First-principles data

We ran DFT-HSE06 on Ag$_{2}$CoSc$_{3}$ [Cmmm] (-1.2% equibiaxial strain in (001)) and found that its computed E$_{g}$ is 0.00 eV.
When AuSnZr [P6$_{3}$/mmc] is calculated with DFT-PBEsol, the computed E$_{g}$ is 0.00 eV.